First-principles data

Task: estimate the HSE06 result for vacancy-assisted diffusion of substitutional boron on gallium sites in cubic GaAs (path: the lowest for long-range travel, charge -3) (remark: the same calculation in r2SCAN missed its lab check).
Answer: activation volume for migration (positive when the barrier increases with pressure) 13.0 Å³, strain derivative of the migration barrier for biaxial strain in the (001) plane (tensile positive), minimum over orientations -87 meV/%, rate of change of the diffusion barrier with equibiaxial tensile strain in the (001) plane, highest value over orientations -45 meV/%, smallest signed change in migration barrier per unit tensile strain over all orientations, uniaxial stress along [110] -84 meV/% and highest change in migration barrier per unit tensile strain over all orientations, uniaxial stress along [110] -2 meV/%

Q: What does PBEsol give for tin hopping between interstitial positions in diamond-cubic Ge (path: the lowest for long-range travel, charge +2) (remark: a rival form or path lies close; the same calculation in r2SCAN missed its lab check)?
A: The activation volume for migration (positive when the barrier increases with pressure) is -3.3 Å³, the dE_m/dε for in-plane biaxial strain, (001) plane (ε > 0 in tension) is 16 meV/%, the smallest signed change in migration barrier per unit tensile strain over all orientations, uniaxial stress along [110] is 7 meV/% and the highest change in migration barrier per unit tensile strain over all orientations, uniaxial stress along [110] is 8 meV/%.

Q: What does PBEsol give for arsenic hopping between interstitial positions in 4H-SiC (path: the lowest for long-range travel within one plane, charge +1) (remark: a change of spin could lower the barrier; a rival form or path lies close; not checked against measurements)?
A: The activation volume for migration (positive when the barrier increases with pressure) is -5.9 Å³.

Task: estimate the r2SCAN result for F migration by the vacancy mechanism in wurtzite GaN (space group P63mc) (path: the lowest for long-range travel within one plane, on N's site, paired with a vacancy of N, charge +3) (remark: the pair may not be bound; a rival form or path lies close; not checked against measurements).
Answer: activation volume for migration (positive when the barrier increases with pressure) 4.7 Å³, dE_m/dε for in-plane biaxial strain, (001) plane (ε > 0 in tension) -97 meV/%, smallest signed change in migration barrier per unit tensile strain over all orientations, uniaxial stress along [100] -52 meV/% and highest change in migration barrier per unit tensile strain over all orientations, uniaxial stress along [100] -18 meV/%